Computed values

SevenNet-0 (machine-learned potential) gives Pb2InO3F (space group P4/nmm) a formation energy of -1.5 eV/atom.